PBE predicts that TiPdGe(10-10) surface in P-62m (film thickness 7.6 Å) (remark: doubtful: it includes the strain energy of another functional's geometry) has a surface energy of 1.50 J/m².

PBE gives Ca2As(100) surface in I4/mmm (film thickness 9.2 Å) a surface energy of 0.53 J/m².

AM05 gives In2Ga3As5(100) surface in C2 (film thickness 18.5 Å) (remark: doubtful: it includes the strain energy of another functional's geometry) a surface energy of 0.79 J/m².

revPBE+D3(BJ) predicts that MgZnO2(010) surface in Pmmn (film thickness 4.2 Å) (remark: doubtful: it includes the strain energy of another functional's geometry) has a surface energy of 1.53 J/m².

r2SCAN gives yttrium oxytelluride(100) surface in I4/mmm (film thickness 5.8 Å) (remark: doubtful: it includes the strain energy of another functional's geometry) a surface energy of 1.45 J/m².

PBE gives Hg2ZnS2Se(11-20) surface in P3m1 (film thickness 6.2 Å) a surface energy of 0.17 J/m².

PBE+D3 predicts that the (010) surface of orthorhombic MgGeN2 in Pna21 (6.6 Å film) (remark: doubtful: it includes the strain energy of another functional's geometry) has a surface energy of 2.05 J/m².

PBEsol predicts that Ti4NbN5(001) surface in Immm (film thickness 15.0 Å) has a surface energy of 2.86 J/m².

EAM (force field) predicts that the (010) surface of TaW in Cmmm (13.8 Å film) has a surface energy of 2.26 J/m².

PET-OMat-S (machine-learned potential) predicts that barium cerate(001) surface in Pnma (film thickness 6.2 Å) has a surface energy of 0.74 J/m².

PBEsol gives InGa4As5(11-20) surface in R3m (film thickness 8.1 Å) a surface energy of 0.61 J/m².

PBE gives TaVC2(11-20) surface in R-3m (film thickness 6.2 Å) a surface energy of 3.16 J/m².

PBEsol gives the (11-20) surface of MoRu in P-6m2 (9.6 Å film) a surface energy of 2.98 J/m².

optB88-vdW gives Hf2Ti2CN3(11-20) surface in R-3m (film thickness 7.8 Å) (remark: doubtful: it includes the strain energy of another functional's geometry) a surface energy of 3.16 J/m².

PBEsol gives ZnHgSSe(11-20) surface in R3m (film thickness 4.1 Å) a surface energy of 0.25 J/m².

revPBE+D3(BJ) gives ilmenite magnesium metastannate(11-20) surface (film thickness 10.7 Å) (remark: doubtful: it includes the strain energy of another functional's geometry) a surface energy of 1.98 J/m².

vdW-DF-cx gives Al4C2Si(11-20) surface in R-3m (film thickness 8.9 Å) (remark: doubtful: it includes the strain energy of another functional's geometry) a surface energy of 1.48 J/m².

PBEsol predicts that TaNb2N3(10-10) surface in R32 (film thickness 7.3 Å) has a surface energy of 3.32 J/m².

PET-OMat-S (machine-learned potential) gives the (10-10) surface of L11 NiCu in R-3m (5.7 Å film) a surface energy of 2.07 J/m².

PBE predicts that the (010) surface of HfZrN2 in C2/m (6.4 Å film) has a surface energy of 2.39 J/m².

MACE-MPA-0 (machine-learned potential) predicts that Cu3AlIn2O6(010) surface in C2/m (film thickness 9.5 Å) has a surface energy of 0.99 J/m².

PBEsol gives AuCuIn4(100) surface in I422 (film thickness 10.2 Å) a surface energy of 0.75 J/m².

PBE gives BaFe2P2O8(100) surface in P-1 (film thickness 12.1 Å) a surface energy of 0.41 J/m².

LDA predicts that Sb4Te3Se3(010) surface in Cm (film thickness 8.3 Å) has a surface energy of 0.45 J/m².